First-principles data

GaP (F-43m) with Se on 6.25% of the P sites (1.5×10²¹ cm⁻³), periodic array of neutral dopants, at the undoped r2SCAN lattice, no spin-orbit coupling by TASK on r²SCAN geometries (remark: not checked against measurements) => Fermi level relative to the conduction band minimum in the rigid-band model of the undoped host with the same number of electrons 0.314 eV, D(E_F) for rigid bands of the pure host at matched electron density 9.7e+21 per eV per cm³
BP (F-43m) with a substitutional tellurium concentration of 2.7×10²¹ cm⁻³ (6.25% of the phosphorus sublattice), periodic array of neutral dopants, at the undoped r2SCAN lattice, no spin-orbit coupling by HSE06 on r²SCAN geometries (remark: not checked against measurements) => Fermi level position above the CBM 0.489 eV
Zn2SnO4 (P4122) doped with 1.5×10^21 cm^-3 W on Sn sites (12.5% substitution), periodic array of neutral dopants, at the undoped r2SCAN lattice, no spin-orbit coupling by r2SCAN (remark: not checked against measurements; dopant states pin the Fermi level, so the carrier count is an estimate) => Fermi level relative to the conduction band minimum in the rigid-band model of the undoped host with the same number of electrons 0.583 eV, D(E_F) for rigid bands of the pure host at matched electron density 9.3e+20 per eV per cm³
Sb-doped cubic SrTiO3 (Pm-3m) with 12.5% of the Ti sites substituted (2.1×10²¹ cm⁻³), periodic array of neutral dopants, at the undoped r2SCAN lattice, no spin-orbit coupling by LAK on r²SCAN geometries (remark: not checked against measurements; forms that distort the whole host were lower) => electron Fermi energy (E_F − E_c) with the donors replaced by host atoms and their electrons compensated by jellium 0.221 eV
BAs (F-43m) with a substitutional carbon concentration of 2.3×10²¹ cm⁻³ (6.25% of the boron sublattice), periodic array of neutral dopants, at the undoped r2SCAN lattice, no spin-orbit coupling by HSE06 on r²SCAN geometries (remark: not checked against measurements; the band is ill-defined at some k-points; the Fermi level is uncertain) => Fermi level position above the CBM 0.426 eV
AlP (F-43m) with S on 1.56% of the P sites (3.8×10²⁰ cm⁻³), periodic array of neutral dopants, at the undoped r2SCAN lattice, no spin-orbit coupling by TASK on r²SCAN geometries (remark: not checked against measurements) => Fermi level position above the CBM 0.239 eV
GaP (F-43m) with a substitutional silicon concentration of 1.5×10²¹ cm⁻³ (6.25% of the gallium sublattice), periodic array of neutral dopants, at the undoped r2SCAN lattice, no spin-orbit coupling by r2SCAN (remark: not checked against measurements; the sampled k-points may miss some valleys) => electron Fermi energy (E_F − E_c) with the donors replaced by host atoms and their electrons compensated by jellium 0.313 eV
InSb:S (F-43m, N_S = 2.3×10²⁰ cm⁻³, 1.56% of Sb sites), periodic array of neutral dopants, at the undoped r2SCAN+rVV10 lattice, no spin-orbit coupling by TASK on r²SCAN geometries (remark: not checked against measurements) => Fermi level relative to the conduction band minimum in the rigid-band model of the undoped host with the same number of electrons 0.899 eV, D(E_F) for rigid bands of the pure host at matched electron density 1.9e+21 per eV per cm³
Si-doped InAlP2 (P-4m2, 3.12% of In sites substituted, 3.4×10²⁰ cm⁻³), ordered alloy, periodic array of neutral dopants, at the undoped r2SCAN lattice, no spin-orbit coupling by TASK on r²SCAN geometries (remark: not checked against measurements) => Fermi level relative to the conduction band minimum in the rigid-band model of the undoped host with the same number of electrons 0.064 eV, D(E_F) for rigid bands of the pure host at matched electron density 2.7e+21 per eV per cm³
wurtzite CdS (P63mc) with Cl on 1.39% of the S sites (2.8×10²⁰ cm⁻³), periodic array of neutral dopants, at the undoped r2SCAN+rVV10 lattice, no spin-orbit coupling by TASK on r²SCAN geometries (remark: not checked against measurements) => electron Fermi energy (E_F − E_c) with the donors replaced by host atoms and their electrons compensated by jellium 0.574 eV
3C-SiC (F-43m) with Se on 1.56% of the C sites (7.6×10²⁰ cm⁻³), periodic array of neutral dopants, at the undoped r2SCAN lattice, no spin-orbit coupling by r2SCAN (remark: not checked against measurements) => Fermi level relative to the conduction band minimum in the rigid-band model of the undoped host with the same number of electrons 0.643 eV, D(E_F) for rigid bands of the pure host at matched electron density 4e+21 per eV per cm³
MgZnO2 (Pmc21) with Mo on 6.25% of the Zn sites (1.3×10²¹ cm⁻³), ordered alloy, periodic array of neutral dopants, at the undoped r2SCAN lattice, site symmetry 1, no spin-orbit coupling by r2SCAN (remark: not checked against measurements; another form is close in energy, and other methods may prefer it; dopant states pin the Fermi level, so the carrier count is an estimate) => Fermi level position above the CBM 0.409 eV
Bi-doped Si3Ge (P-4m2, 1.04% of Si sites substituted, 3.8×10²⁰ cm⁻³), ordered alloy, periodic array of neutral dopants, site beside 2 Si and 2 Ge, at the undoped r2SCAN lattice, site symmetry mm2, no spin-orbit coupling by HSE06 on r²SCAN geometries (remark: not checked against measurements; another form is close in energy, and other methods may prefer it) => Fermi level relative to the conduction band minimum in the rigid-band model of the undoped host with the same number of electrons 0.297 eV, D(E_F) for rigid bands of the pure host at matched electron density 3e+21 per eV per cm³
Zr-doped α-Ga2O3 (R-3c) with 6.25% of the Ga sites substituted (2.6×10²¹ cm⁻³), periodic array of neutral dopants, at the undoped r2SCAN lattice, no spin-orbit coupling by r2SCAN (remark: not checked against measurements; the Fermi level is uncertain) => Fermi level position above the CBM 1.595 eV
Si-doped MgZnO2 (Pmc2₁), 6.25% Si_Mg, 1.3×10²¹ cm⁻³, ordered alloy, periodic array of neutral dopants, at the undoped r2SCAN lattice, no spin-orbit coupling by r2SCAN (remark: not checked against measurements) => Fermi level position above the CBM 1.518 eV
wurtzite CdS (P63mc) with an Ga-for-Cd substitution level of 1.39%, 2.8×10²⁰ per cm³, periodic array of neutral dopants, at the undoped r2SCAN+rVV10 lattice, no spin-orbit coupling by LAK on r²SCAN geometries (remark: not checked against measurements) => electron Fermi energy (E_F − E_c) with the donors replaced by host atoms and their electrons compensated by jellium 0.625 eV